Calculated properties

| Compound | Space group | Case | Theory | Mean outward displacement of first-shell atoms from the defect site [Å] | Largest host-atom relaxation distance [Å] |
|---|---|---|---|---|---|
| YNiP | P63/mmc | neutral P vacancy, 36-atom cell | DFT (r2SCAN) | -0.044 | 0.070 |
| Ta2NbSbO10 | Cm, no. 8 | V(O)× defect (site 5 of 8), 28-atom cell | DFT (PBEsol) | -0.002 | 2.478 |